Simulation summary

According to phonons at Γ and the response to a field (r²SCAN+U+rVV10), CuLiCl4 [P21/c] has a static permittivity, as AMSET was given it of 9.1 and a polar phonon's effective energy of 24 meV.